Computed values

formula	system	method	remark	result
HfO2:(Y,Nb) in the polar Pca2₁ phase, on 6.25% and 6.25% of cation sites respectively	(001) layer, 0% biaxial strain, one quasi-random Hf28Y2Nb2O64 structure, lowest polarization-inversion path found with no constraint on the path, 32 formula units	HSE06 on r2SCAN+rVV10 geometries	not checked against measurements	ferroelectric switching energy barrier 42.8 meV per formula unit
a-InGaZnO (In:Ga:Zn = 5:1:6)	In atom (with a share of the trapped electrons; neighbours O at 2.11, 2.12 and 2.23 Å; H at 1.80 Å; nearest metal In at 2.99 Å; 1.53 Å from the defect) at an O vacancy holding one H (charge -1; as H on metal; the missing O was bonded to 4 In; nearest metals In at 1.5 Å, In at 2.1 Å, In at 2.2 Å, In at 2.5 Å and Zn at 3.7 Å)	HSE06 ΔSCF on r2SCAN geometries	not checked against measurements; a learned potential made the glass; it may ionize in a larger cell; metals trap two of the electrons, and in HSE06 such forms are almost never as stable as charge +1; without the cell's charged background, about 0.2 eV higher per unit of positive charge	In 3d BE shift vs. mean In BE of the defect-free film -0.62 eV
hydroxylated m-ZrO2(-111) with 4.5 bridging OH per nm²	reaction O-H* + ZnEt2 → O-ZnEt* + C2H6 (first ligand exchange), computational cell spanning 1.33 nm^2	r2SCAN+rVV10	not checked against measurements; includes a rearrangement of the surface	reactant adsorption energy (negative if bound) -1.54 eV
loss of one H atom from adsorbed CH3CH2OH to the Mo(110) surface, leaving CH2CH2OH* and H*, at a chlorine precoverage of 8.9 atoms per nm²	periodic surface cell of 1.12 square nanometres	RPBE//rev-vdW-DF2	the layer rearranges into a higher form than its reference, and a lower one may exist; the reactant is unbound in this method, so this means little	forward barrier Ea,fwd, referenced to the adsorbed reactant 2.64 eV